First-principles data

Ag2Al6Ga [No. 12], (1 0 0) slab, 8.5 Å thick layer by r²SCAN -> mean distance to the closest neighbouring atom 2.757 Å, film thickness (nucleus to nucleus) 6.835 Å, minimum atomic pair distance r_min 2.740 Å
AlHf4N2Zn [No. 187] by AM05 -> density of states within about 0.2 eV of the Fermi energy 0.300 states/eV per atom
Zr2TeSe3 [Pmn21] by DFT-LDA (remark: doubtful: it includes the strain energy of another functional's geometry) -> enthalpy of formation -1.19 eV/atom
BiGaSn [No. 107], (1 1 0) slab, 12.2 Å thick layer by r²SCAN -> specific surface energy 0.28 J/m2